First-principles data

| crystal | functional | length of the first reactant's molybdenum–bromine bond undergoing reaction [angstrom] | Mayer bond order (MBO) of the reactive Mo–Br bond in the first reactant | Hirshfeld charge q_Mo in reactant 1 [e] |
|---|---|---|---|---|
| insertion reaction MoO₂Br₂ + SiHCl → MoO₂(SiHBrCl)Br in the gas phase | ωB97X-D3(BJ) | 2.38 | 1.03 | 0.83 |